Crystal  Functional  Cr-N distance (new bond in the first product) [Å]  Cr-N Mayer bond order (new bond in the first product)  Hirshfeld charge on the Cr in the first product [e]  H-Cl distance (new bond in the second product) [Å]  H-Cl Mayer bond order (new bond in the second product)
gas-phase reaction CrO2Cl2 + (CH3)2NNH2 → CrO2(CH3N(CH3)NH)Cl + HCl  ωB97X-D3(BJ)  1.91  1.49  0.64  1.28  0.99